Computed values

Calculations on zinc monoxide (under biaxial strain of -2.4% in the (0001) plane) with DFT-PBEsol yield a lowest Γ-point phonon frequency excluding acoustic modes (imaginary reported as negative) of 82.25 cm-1.